interstitial H near the interface of SiO2 on Si(110), 0.0 Å into the Si from interface 2, bonded to 1 O at charge +1, bonded to 1 Si at charge -1; DFT-HSE06 (remark: one site in one model; a metastable level; this method missed its lab check; includes rebonding); vertical level above valence band of Si (charge -1 to 0) 0.20 eV; relaxation energy after the vertical transition (charge -1 to 0) 0.36 eV; mass-weighted displacement ΔQ between the charge states (0/-1) 3.5 amu^½ Å
rearranged form of bare β-Si3N4(0001), after replacing 2.7 N per nm² by 3 Cl each, reaction N(surface) + 3/2 Cl2(g) → 3 Cl(surface) + 1/2 N2(g), 1.50 nm² cell; r²SCAN+rVV10 (remark: not checked against measurements; a rebuilt layer, which a real surface needn't reach; its edge-sharing tetrahedra may be unusually reactive); mean reaction energy (from zero up to this coverage) -7.27 eV
hydroxylated wurtzite ZnO(10-10), with 3.0 terminal OH, 3.0 bridging OH and 3.0 H2O per nm², reaction O-H* + ZrCl4 → O-ZrCl3* + HCl (first ligand exchange), 1.34 nm² supercell; transition-state theory on ωB97M-V//r²SCAN+rVV10 (remark: r2SCAN+rVV10 missed its lab check on barriers; other bonds change too; the saddle may be that of another motion); log10 of the rate constant of crossing the barrier in s⁻¹ (from the adsorbed state, 100 °C) -6.3; log10 of the rate constant of crossing the barrier in s⁻¹ (from the adsorbed state, 200 °C) -2.5; log10 of the rate constant of crossing the barrier in s⁻¹ (from the adsorbed state, 300 °C) 0.0; log10 of the rate constant of crossing the barrier in s⁻¹ (from the adsorbed state, 400 °C) 1.8
dangling Ge orbital (three Ge back-bond partners) close to the boundary between a nitrided GeO2 dielectric and (001)-oriented Ge, z = 0.9 Å into Ge, with z = 0 at interface 1; DFT-HSE06 (remark: one site in one model; this method failed its lab check on Si and SiC); vertical level above valence band of Ge (charge 0 to -1) 0.43 eV; relaxation energy after the vertical transition (charge 0 to -1) 0.43 eV; mass-weighted displacement ΔQ between the charge states (0/-1) 4.7 amu^½ Å